{"compound": "NaAg3HfTe4", "space_group": "P-43m", "method": "r²SCAN", "calculated band gap [eV]": 2.0}
{"compound": "Rb2GeS3", "space_group": "C2/m, monoclinic", "method": "HSE06", "calculated band gap [eV]": 3.4}
{"compound": "sodium scandium indium selenide Na2ScInSe4", "space_group": "R-3m, rhombohedral", "method": "r²SCAN", "calculated band gap [eV]": 1.6}
{"compound": "intermetallic FeGa4", "space_group": "P4/mmm, tetragonal", "method": "r²SCAN", "calculated band gap [eV]": 0.0}
{"compound": "rubidium scandium hafnium oxide Rb2Sc2HfO6", "space_group": "P6_3/mcm, hexagonal", "method": "HSE06", "calculated band gap [eV]": 5.7}
{"compound": "arsenic trioxide (As4O6)", "space_group": "Cmcm, orthorhombic", "method": "HSE06", "calculated band gap [eV]": 5.3, "observed": "As4O6 (phase not stated): band gap = 4.0 eV (approximate value)"}
{"compound": "Ba8Ta14WTcO48", "space_group": "C2, monoclinic", "method": "HSE06", "calculated band gap [eV]": 3.4}
{"compound": "Mg3In2AlP3Se2S", "space_group": "Pmn21", "method": "HSE06", "calculated band gap [eV]": 2.4}